DFT results

r2SCAN+rVV10 run on Ta6NbMo in Cmmm, orthorhombic finished: electronic DOS in a window of about ±0.4 eV centered on the Fermi energy = 1.197 states/eV per atom
GGA-PBEsol run on Sc3GaAl4N8 in Cm, monoclinic, Sr dopant on a Sc site (site 1 of 3), 1 in 6 finished: ΔE_sub = 4.86 eV